Calculated properties

1. bare Si(100), with buckled dimers (p(2×2)), band of the symmetric C-H stretch of CH3 bonded to Si (3 modes per cell) at the reacting site after the step SiMe3(NMe2) → SiMe3* + NMe2*, 1.2 nm² cell: rev-vdW-DF2 (remark: the product may have lower forms) harmonic wavenumber (intensity-weighted mean) 2917 cm-1
2. α-cristobalite SiO2(101) with 4.9 single silanols per nm², band of the Si-O stretch of OH bonded to Si (mixed with the bend of OH bonded to Si; motion of the slab's own bonds; 4 modes per cell) at the reacting site before the step O-H* + Ru(EtCp)(dmpd) → O-Ru(EtCp)* + Hdmpd (dmpd = 2,4-dimethylpentadienyl), 1.6 nm² cell: PBEsol (remark: such values missed their lab check in r2SCAN+rVV10) harmonic wavenumber (intensity-weighted mean) 905 cm-1